At the RPBE on rescaled r2SCAN geometries level, an unsupported 1.06-nm-thick nanosheet with (110) faces, made of purple gold (space group Fm-3m) (at 300 K, for charge transport in the [001] direction in a slab of 5 atomic planes) (remark: not checked against measurements) shows a ballistic conductance per width of 9.36 G₀/nm, a ballistic conductance per cross-sectional area of 0.673 ×10¹⁵ S/m², a ratio to the bulk's ballistic conductance per area of 0.926 and a ratio to the bulk's conductivity (at the same constant relaxation time) of 0.650.
According to PBEsol on rescaled r2SCAN geometries, an unsupported 0.71-nm-thick nanosheet with (111) faces, made of gold (space group Fm-3m) (slab of 3 atomic layers, ordered F adlayer (6.8 atoms/nm²) on the top surface, 300 K, transport along [1-21]) (remark: not checked against measurements) has a ballistic conductance per width of 6.77 G₀/nm, a ballistic conductance per cross-sectional area of 0.741 ×10¹⁵ S/m², a ratio to the bulk's ballistic conductance per area of 0.839, a ratio to the bulk's conductivity (at the same constant relaxation time) of 0.692 and a ratio to the clean film's ballistic conductance (along the same crystal direction) of 0.807.
At the PBEsol level, an unsupported 0.8-nm-thick nanosheet with (111) faces, made of nickel (space group Fm-3m) (at 300 K, for charge transport in the [10-1] direction in a slab of 4 atomic planes) (remark: not checked against measurements) shows a ballistic conductance per width (Fermi level shifted by -0.2 eV) of 16.9 G₀/nm, a ballistic conductance per width (Fermi level shifted by -0.1 eV) of 17.0 G₀/nm, a ballistic conductance per width (Fermi level shifted by +0.1 eV) of 17.0 G₀/nm and a ballistic conductance per width (Fermi level shifted by +0.2 eV) of 16.7 G₀/nm.
According to PBEsol on rescaled r2SCAN geometries, an unsupported 1.93-nm-thick nanosheet with (111) faces, made of tantalum monocarbide (space group Fm-3m) (thickness 15 atomic layers, two Ta-terminated surfaces, T = 300 K, I ∥ [10-1]) (remark: not checked against measurements) has a ballistic conductance per width (Fermi level shifted by -0.2 eV) of 14.8 G₀/nm, a ballistic conductance per width (Fermi level shifted by -0.1 eV) of 15.4 G₀/nm, a ballistic conductance per width (Fermi level shifted by +0.1 eV) of 13.3 G₀/nm and a ballistic conductance per width (Fermi level shifted by +0.2 eV) of 13.8 G₀/nm.
At the RPBE on rescaled r2SCAN geometries level, an unsupported 0.7-nm-thick nanosheet with (110) faces, made of niobium metal (space group Im-3m) (slab of 3 atomic layers, ordered O adlayer (6.4 atoms/nm²) on the top surface, 300 K, transport along [001]) (remark: not checked against measurements) shows a ballistic conductance per width of 11.3 G₀/nm, a ballistic conductance per cross-sectional area of 1.23 ×10¹⁵ S/m², a ratio to the bulk's ballistic conductance per area of 0.651, a ratio to the bulk's conductivity (at the same constant relaxation time) of 0.454 and a ratio to the clean film's ballistic conductance (along the same crystal direction) of 0.716.
According to RPBE on rescaled r2SCAN geometries, a free-standing 1.12 nm thick (100) film of PdSi (space group Pnma) (16 atomic layers, both faces Si-terminated and cut 0.97 Å above the next Pd layer, 300 K, current along [010]) (remark: not checked against measurements) has a ballistic conductance per width of 5.92 G₀/nm, a ballistic conductance per cross-sectional area of 0.405 ×10¹⁵ S/m², a ratio to the bulk's ballistic conductance per area of 0.835 and a ratio to the bulk's conductivity (at the same constant relaxation time) of 0.587.
According to PBEsol + non-self-consistent spin-orbit coupling on rescaled r2SCAN geometries, an unsupported 0.44-nm-thick nanosheet with (101) faces, made of zirconium trialuminide (space group I4/mmm) (D0₂₃ structure, symmetric Al-terminated slab of 9 layers, cut 0.49 Å above the next Al atomic plane, T = 300 K, transport direction [010]) (remark: not checked against measurements; the relaxation wasn't fully converged; functionals differ widely on its moments) has a ballistic conductance per width of 3.30 G₀/nm, a ballistic conductance per cross-sectional area of 0.585 ×10¹⁵ S/m², a ratio to the bulk's ballistic conductance per area of 1.32 and a ratio to the bulk's conductivity (at the same constant relaxation time) of 0.501.
According to PBEsol on rescaled r2SCAN geometries, an unsupported 1.29-nm-thick nanosheet with (001) faces, made of diplatinum silicide (space group I4/mmm) (thickness 9 atomic layers, two Si-terminated surfaces, T = 300 K, I ∥ [010]) (remark: not checked against measurements) has a ballistic conductance per width (Fermi level shifted by -0.2 eV) of 8.42 G₀/nm, a ballistic conductance per width (Fermi level shifted by -0.1 eV) of 8.23 G₀/nm, a ballistic conductance per width (Fermi level shifted by +0.1 eV) of 6.01 G₀/nm and a ballistic conductance per width (Fermi level shifted by +0.2 eV) of 6.13 G₀/nm.
At the r2SCAN level, a free-standing 1.09 nm thick (112) film of NbP (space group I41md) (10 atomic layers, unlike faces with the top one Nb-terminated, with 3.4 N atoms/nm² adsorbed in an ordered layer on the top face, 300 K, current along [11-1]) (remark: not checked against measurements; magnetic here, unlike the bulk, perhaps spuriously; functionals differ widely on its moments) shows a ballistic conductance per width of 2.30 G₀/nm, a ballistic conductance per cross-sectional area of 0.163 ×10¹⁵ S/m², a ratio to the bulk's ballistic conductance per area of 4.61, a ratio to the bulk's conductivity (at the same constant relaxation time) of 2.63, a share of the ballistic conductance in the majority spin channel of 54 % and a ratio to the clean film's ballistic conductance (along the same crystal direction) of 0.771.
At the PBEsol + non-self-consistent spin-orbit coupling on rescaled r2SCAN geometries level, an unsupported 0.9-nm-thick nanosheet with (100) faces, made of hafnium mononitride (space group Fm-3m) (at 300 K, for charge transport in the [011] direction in a slab of 4 atomic planes) (remark: not checked against measurements) shows a ballistic conductance per width (Fermi level shifted by -0.2 eV) of 10.6 G₀/nm, a ballistic conductance per width (Fermi level shifted by -0.1 eV) of 11.5 G₀/nm, a ballistic conductance per width (Fermi level shifted by +0.1 eV) of 12.8 G₀/nm and a ballistic conductance per width (Fermi level shifted by +0.2 eV) of 13.9 G₀/nm.
According to PBEsol + non-self-consistent spin-orbit coupling on rescaled r2SCAN geometries, an unsupported 0.64-nm-thick nanosheet with (110) faces, made of triniobium aluminide (space group Pm-3n) (7 atomic layers thick, terminated on each side by Nb 0.92 Å above the next Al plane before relaxation, current in the [001] direction at 300 K) (remark: not checked against measurements) has a ballistic conductance per width (Fermi level shifted by -0.2 eV) of 6.60 G₀/nm, a ballistic conductance per width (Fermi level shifted by -0.1 eV) of 4.59 G₀/nm, a ballistic conductance per width (Fermi level shifted by +0.1 eV) of 3.68 G₀/nm and a ballistic conductance per width (Fermi level shifted by +0.2 eV) of 4.18 G₀/nm.
According to PBEsol on rescaled r2SCAN geometries, an unsupported 0.73-nm-thick nanosheet with (100) faces, made of AlPt (space group P213) (thickness: 6 atomic layers, both terminations: Al/Pt, cut 0.92 Å above the next Al/Pt layer, top-face adsorbate: O (ordered, 4.2 atoms/nm²), T: 300 K, current: in-plane <100> axis of higher conductance) (remark: not checked against measurements) has a ballistic conductance per width of 3.22 G₀/nm, a ballistic conductance per cross-sectional area of 0.341 ×10¹⁵ S/m², a ratio to the bulk's ballistic conductance per area of 1.64, a ratio to the bulk's conductivity (at the same constant relaxation time) of 1.04 and a ratio to the clean film's ballistic conductance (along the same crystal direction) of 0.699.